We ran hybrid DFT (HSE06) on Cd2GeSe4 (No. 5) and found that its calculated band gap is 1.92 eV.